formula	space group	theory	result
TaW	Imma	r²SCAN	average Bader volume of Ta 15.2 Å³; average Bader volume of W 18.5 Å³
CsNaAu	I4/mmm	r²SCAN	average Bader volume of Cs 46.5 Å³; average Bader volume of Na 13.5 Å³; average Bader volume of Au 53.9 Å³
CaLaY4	C2/m	r²SCAN	average Bader volume of Ca 19.5 Å³; average Bader volume of La 42.7 Å³; average Bader volume of Y 36.2 Å³
Au5Ga2Ge2	C2/m	r²SCAN	average Bader volume of Au 22.6 Å³; average Bader volume of Ga 14.3 Å³; average Bader volume of Ge 17.7 Å³
Mg3Ag2Ga	P4/mmm	r²SCAN	average Bader volume of Mg 6.4 Å³; average Bader volume of Ag 30.0 Å³; average Bader volume of Ga 30.0 Å³
SiOF2	Pbcm	r²SCAN+rVV10	average Bader volume of Si 2.7 Å³; average Bader volume of O 17.2 Å³; average Bader volume of F 16.0 Å³
Zr2MoFe3	R-3m	r²SCAN	average Bader volume of Zr 14.8 Å³; average Bader volume of Mo 19.3 Å³; average Bader volume of Fe 15.1 Å³
Sc2PdGe	P21/m	r²SCAN	average Bader volume of Sc 11.6 Å³; average Bader volume of Pd 26.5 Å³; average Bader volume of Ge 26.8 Å³